B3LYP-D4/C-PCM predicts that the aqueous cleavage of the Si-H bond of Si(OSiH3)(SiH3)(OH)-H (a cluster model of silicon with oxygen) by water (in neat water with 3 additional explicit waters, associative route) (remark: this method missed its lab check) has a ΔG at 25 °C from the lower to the upper of the two points defining the ωB97M-V barrier of 99.6 kJ/mol.

RPBE//rev-vdW-DF2 predicts that Zn(C2H5)F adsorbed on W(110) (remark: the same calculation in rev-vdW-DF2 missed its lab check on binding energies; an adsorbate has partly split) has a harmonic Gibbs free energy of adsorption at 10 Pa and 200 °C of -0.17 eV, a harmonic Gibbs free energy of adsorption at 10 Pa and 300 °C of 0.06 eV and a harmonic Gibbs free energy of adsorption at 10 Pa and 400 °C of 0.30 eV.

r²SCAN on r²SCAN+rVV10 geometries predicts that an Y_Hf–V_O pair at the 180° domain wall lying in the (010) plane of the polar o-phase (Pca2₁) of Hf<sub>0.5</sub>Zr<sub>0.5</sub>O<sub>2</sub> (unchanged tetragonal pattern, no offset of the polar layers, alternating (001) cation layers, defect complex of charge +1 at (0, 0, 0) and (-0.25, -0.25, -0.25) in the nonpolar parent's unit cell, 3-coordinated O site, one complex per 53 Å² of domain wall, wall propagating by O shifts within the same cation tetrahedron) (remark: not checked against measurements) has a domain-wall propagation barrier in the absence of the defect, at equal wall area of 0.158 eV.

HSE06 predicts that a Si dangling bond (backed by three Si, a centre of the Pb family) with N in place of the Si near the interface of Si<sub>0.75</sub>Ge<sub>0.25</sub>(110)/SiO<sub>2</sub> interface with Si<sub>0.75</sub>Ge<sub>0.25</sub> pseudomorphically strained to Si (d<sub>int</sub> = 0.8 Å (in Si<sub>0.75</sub>Ge<sub>0.25</sub>, from interface #2)) (remark: one site in one model; one charge is only metastable; this method missed its lab check) has a (0/-2) charge transition level above the VBM of Si<sub>0.75</sub>Ge<sub>0.25</sub> of 1.85 eV.

DD-r²SCAN predicts that substitutional bismuth on the lanthanum site (Bi<sub>La</sub>) in A-lanthana (ground-state structure at each charge state q) (remark: not checked against measurements) has a defect relaxation volume for q = 0 of -0.3 Å³, a dE_f/dε for biaxial strain in the (001) plane, tension positive, q = 0 of 16 meV/% and a strain derivative of the defect formation energy under uniaxial tension along [100], charge state 0 of 3 meV/%.

HSE06 ΔSCF gives an O atom (bonded to 1 H at 0.97 Å and 2 Hf at 2.06 to 2.17 Å; bonded to the added H; 0.5 Å into the monoclinic HfO2 from the interface) at an O vacancy with added 2 H (charge +4; 0.9 Å into the amorphous SiO2 from the interface) in a stack of (001)-oriented monoclinic HfO<sub>2</sub> on amorphous SiO<sub>2</sub> (remark: atoms' shifts narrowly missed their lab check; one small model of the interface; includes a wider rearrangement of the stack; atoms move off their sites; the passivant doesn't stay bonded at the defect; the defect has rebonded away from its first site) a shift in the oxygen 1s binding energy from its average in the interior of the monoclinic HfO<sub>2</sub> in the structure without the defect of 2.89 eV.

r2SCAN gives substitutional N on the O site near the amorphous Al<sub>2</sub>O<sub>3</sub>/bixbyite In<sub>2</sub>O<sub>3</sub>(001) interface (distance to interface 1: 2.5 Å, bixbyite In<sub>2</sub>O<sub>3</sub> side) (remark: one site in one model; shallow levels aren't counted) an equilibrium charge state (E<sub>F</sub> at the VBM of bixbyite-phase In<sub>2</sub>O<sub>3</sub>) of 3 e and a stable defect charge at E<sub>F</sub> − E<sub>VBM</sub> = E<sub>g</sub> in bixbyite In<sub>2</sub>O<sub>3</sub> of -1 e.

r²SCAN on HSE06 geometries gives substitutional silicon on the tin site (Si<sub>Sn</sub>) in cassiterite (stannic oxide) (charge +1, spin 1/2, about C2v symmetry, nucleus: Si with 5 O at 1.74 to 1.82 Å, part of the defect, 2.13 Å from the atom with the most spin) (remark: the isotropic part lacks core polarization) a ²⁹Si isotropic hyperfine coupling constant of 12.1 MHz and a silicon-29 dipolar hyperfine coupling constant (A∥ − A<sub>iso</sub>)/2 of -0.14 MHz.

CCSD(T)//ωB97X-D3(BJ) gives the dissociation of HfHF<sub>3</sub> into HfHF<sub>2</sub> and F in the gas phase (remark: not checked against measurements) a bond dissociation energy at 0 K of 7.15 eV.

r²SCAN ΔSCF on r²SCAN+rVV10 geometries gives an N atom (bonded to 2 C and Hf, and to Si of the surface; one of 3 alike) of intact adsorbed HfCp(NMe2)3 on CoSi<sub>2</sub>(111) (bare, Si-Co-Si termination) (adsorbate coverage of 0.91 per nm²) (remark: not checked against measurements) a N 1s core-level shift relative to N bonded to 2 C and Hf in gas-phase HfCp(NMe2)3, with the work function of the adsorbate-free surface added of 1.68 eV, an initial-state part of the N 1s shift (relative to N bonded to 2 C and Hf in gaseous HfCp(NMe2)3, after adding the adsorbate-free surface's work function) of 3.83 eV and a final-state (screening) part of the N 1s shift (relative to N bonded to 2 C and Hf in gaseous HfCp(NMe2)3, after adding the adsorbate-free surface's work function) of -2.15 eV.

harmonic transition-state theory on RPBE//rev-vdW-DF2 gives the elementary step star-C4(ads) → CCC(ads) + C(ads) on the Si termination of NbSi<sub>2</sub>(10-12) (star-C4: three bare carbon atoms around a fourth) (remark: the surface itself rearranges) a log10(k<sub>1</sub>/s⁻¹), forward step, T = 200 °C of 4.0, a log10(k<sub>1</sub>/s⁻¹), forward step, T = 300 °C of 5.7 and a log10(k<sub>1</sub>/s⁻¹), forward step, T = 400 °C of 6.9.

B2GP-PLYP-D3(BJ)//ωB97X-D3(BJ) predicts that the gas-phase dissociation AlClI → AlI + Cl (remark: not checked against measurements) has a bond dissociation energy at 0 K of 3.06 eV.

PBEsol on HSE06 geometries gives the oxygen-oxygen pair (O<sub>i</sub>–O<sub>i</sub>) in m-zirconium dioxide (charge +1, spin 1/2, about C1 symmetry, nucleus: Zr with 8 O at 2.05 to 2.83 Å, 2.83 Å from the atom with the most spin) a ⁹¹Zr nuclear quadrupole coupling constant (NQCC) of -34.8 MHz and a N↑ − N↓ in the atom's Voronoi cell of 0.002 electrons.

r2SCAN predicts that vacancy-mediated zinc diffusion on the iridium sublattice in fcc iridium (path: the lowest for long-range travel) (remark: the same calculation in PBEsol missed its lab check) has a lowest principal value of the migration dipole tensor, P<sub>saddle</sub> − ⟨P<sub>ground</sub>⟩ with the ground state averaged over its orientations (positive when it dilates the lattice) of -2.9 eV, a middle principal value of the elastic dipole difference between the transition state and the orientational average of the ground state, positive for expansion of 3.7 eV and a highest principal value of the activation elastic dipole tensor (saddle point minus orientation-averaged ground state, positive for expansion) of 15.3 eV.

r²SCAN+rVV10 gives MoCl5 adsorbed on a full inhibitor layer of butylamine (bound by BuNH2 → C4H10N* + ½ H2; 5.9 per nm²), less one molecule per cell, on clean (110) facet of Mo (1.54 nm² surface unit cell) (remark: it binds more strongly between the inhibitors; the adsorbed precursor is ionized, so this holds only at about one per cell) a closest Cl···H contact, Cl of the molecule to H of an inhibitor of 2.66 Å, a height of the precursor Mo atom above the topmost heavy atom of the undisturbed layer of 1.6 Å and a Bader net charge of the adsorbate of -0.79 e.

r2SCAN gives a Ga atom (bonded to 4 O; 3.91 Å from the defect) at interstitial H (charge -1; as H on metal; nearest metals In at 1.8 Å, Zn at 2.7 Å, Zn at 2.7 Å, Ga at 2.9 Å and Ga at 3.3 Å) in low-density a-InGaZnO<sub>4</sub> model with ρ = 5.24 g·cm⁻³ (remark: not checked against measurements; a learned potential made the glass; usually not the lowest form at this charge; without the cell's charged background, about 0.2 eV higher per unit of positive charge; with the core hole its sign may differ) an initial-state contribution to the Ga 1s binding energy shift from the average over Ga atoms in the defect-free film of -0.53 eV and a defect-induced initial-state shift in the Ga 1s binding energy of the same atom of -0.06 eV.

r2SCAN predicts that substitutional aluminum on the gallium site (Al<sub>Ga</sub>) in monoclinic gallium(III) oxide (0 charge state, on the gallium site with 6 oxygen neighbors between 1.94 and 2.07 Å) (remark: such values missed their lab check, which had only other elements) has an initial-state Ga 2p BE shift vs. the perfect crystal (avg. of 2 atoms, 3.0 Å from defect center) of 0.03 eV, an initial-state Ga 2p BE shift vs. the perfect crystal (avg. of 2 atoms, 3.1 Å from defect center) of 0.01 eV and an initial-state Ga 2p BE shift vs. the perfect crystal (avg. of 5 atoms, 3.3 Å from defect center) of 0.00 eV.

ωB97M-V/SMD//B3LYP-D4 gives the HCl + Si(OH)(OSiH<sub>3</sub>)<sub>3</sub> reaction yielding H<sub>2</sub>O + SiCl(OSiH<sub>3</sub>)<sub>3</sub> in water (purely implicit solvation in pure water, undissociated molecules at 1 M) (remark: checked against only a few measurements) a reaction free energy at 25 °C of 9.4 kJ/mol and an electronic reaction energy of -0.1 kJ/mol.

DD-r²SCAN + one-dimensional multiphonon theory with HSE06 coupling predicts that substitutional hafnium on the aluminum site (Hf<sub>Al</sub>) in sapphire (aluminum oxide) (spin state with total moment 0 μB for defect charge +1 and 1 μB for defect charge 0) (remark: from an extrapolated curve; such values missed their lab check badly, and real capture can be far faster) has an electron trapping cross-section at 300 K, direct multiphonon mechanism, trap charge +1 before capture of 4.2e-16 cm².

r²SCAN-D4//ωB97X-D3(BJ) predicts that the gas-phase reaction e + NiI(NH<sub>2</sub>) → NH<sub>2</sub>⁺ + NiI + 2e (remark: not checked against measurements) has an E<sub>th</sub> (thermochemical, 0 K) of 14.30 eV.

LDA on PBEsol geometries predicts that randomly placed interstitial B atoms in Al (Fm-3m) (2.9 per 100 lattice sites) has a DOS at E<sub>F</sub> of 0.40 states/(eV atom).

ωB97M-V//ωB97X-D3(BJ) predicts that gaseous InCl(NHtBu) (name: (tert-butylamido)chloroindium) (remark: not checked against measurements) has an electron affinity (adiabatic) of 2.62 eV.

PBE0-D3(BJ)//ωB97X-D3(BJ) gives gaseous MoH2(HCOO)Cp (remark: a ground state's spin is unsure) a singlet–triplet energy difference (singlet minus triplet) of -0.3 kJ/mol.

ωB97X-D3(BJ) predicts that gaseous Sn(NH2)4⁺ (doublet, cation of: tetraamidotin) has a zero-point vibrational energy of 2.699 eV.

rev-vdW-DF2 predicts that CH<sub>3</sub>OH* on mixed Ru/Si-terminated RuSi(110) (CsCl structure) (remark: this method missed its lab check on binding energies) has a harmonic Gibbs free energy of adsorption at 10 Pa and 200 °C of 0.60 eV, a harmonic Gibbs free energy of adsorption at 10 Pa and 300 °C of 0.83 eV and a harmonic Gibbs free energy of adsorption at 10 Pa and 400 °C of 1.06 eV.

r²SCAN-D4/SMD//B3LYP-D4 predicts that the aqueous cleavage of the Si-O bond of Si(OCH2CH3)3-OCH2CH3 by acid hydrolysis with H3O⁺ (3 further explicit waters, etchant at 1 mol/L, associative path) (remark: this method missed its lab check; probably too high, as the hydronium must stay beside the bond) has a Gibbs free energy of activation ΔG‡ at 25 °C for the greatest climb from the reactants or any previously reached minimum of 81.1 kJ/mol and a common logarithm of the transition-state theory (TST) rate per bond per second in 1 molar etchant at 25 °C of -1.4.

PBE0-D3(BJ)//ωB97X-D3(BJ) gives the gas-phase dissociative electron attachment e⁻ + Rh(PMe3) → Rh⁻ + PMe3 (remark: not checked against measurements; an atom's spin-orbit lowering may be too small) an E<sub>th</sub> (thermochemical, 0 K) of 1.24 eV.

transition-state theory on r²SCAN+rVV10 predicts that the reaction [C4H9O3P]H* + Ru(EtCp)2 → [C4H9O3P]Ru(EtCp)* + EtCpH (Ru(EtCp)2 = bis(ethylcyclopentadienyl)ruthenium) at a full inhibitor layer of butylphosphonic acid (bound by BuPO3H2 + OH* → PC4H10O3* + H2O; 1.4 per nm²), less one molecule per cell, on amorphous WO3 with 4.1 OH per nm² (a model of tungsten's native oxide) (1.46 nm² cell, gas at 10 Pa) (remark: not checked against measurements; one patch of a glass that a learned potential made; with estimated vibrations) has a lg(A/s⁻¹) for the forward reaction of the adsorbed reactant, T = 250 °C of 13.2 and a log k (base 10, k in s⁻¹) for the surface reaction from the adsorbed state at 250 °C of -9.4.

r2SCAN predicts that an O atom (bonded to 2 In and 1 Ga; 2.67 Å from the defect) at interstitial H (charge -1; as H on metal; nearest metals In at 1.8 Å, In at 1.9 Å, Ga at 2.8 Å, Ga at 3.0 Å and Ga at 3.7 Å) in amorphous In-Ga-O with In:Ga = 3:1 (remark: not checked against measurements; a learned potential made the glass; usually not the lowest form at this charge; without the cell's charged background, about 0.2 eV higher per unit of positive charge; with the core hole its sign may differ) has an initial-state contribution to the O 1s binding energy shift from the average over O atoms in the defect-free film of -0.48 eV and a defect-induced initial-state shift in the O 1s binding energy of the same atom of -0.36 eV.

RPBE//rev-vdW-DF2 predicts that the CH<sub>2</sub>NH* → CH<sub>2</sub>N* + H* step on the Si-terminated IrSi(011) slab (axes b < a < c) (remark: not checked against measurements) has a reaction energy at infinite separation of the adsorbed species of 0.27 eV.

PBEsol on rescaled r²SCAN geometries gives Ar trapped at a vacancy of Al in cubic nickel monoaluminide (NiAl) (Pm-3m) (8 Ni and 6 Al around Ar, counting the energy to form the vacancy, Ar dissolved from its own gas, removed Al placed in a pure Al reservoir) (remark: not checked against measurements) a solution energy E<sub>sol</sub> excluding zero-point energy of 7.88 eV and an energy of dissolution (r2SCAN ZPVE included) of 7.91 eV.

PBE0-D3(BJ)/SMD//B3LYP-D4 gives the HF + SiH<sub>3</sub>(OSiH<sub>3</sub>) reaction yielding SiH<sub>3</sub>F + SiH<sub>3</sub>(OH) in water (purely implicit solvation in pure water, undissociated molecules at 1 M) (remark: checked against only a few measurements; the continuum hydrates HF too weakly) a reaction free energy at 25 °C of -23.7 kJ/mol.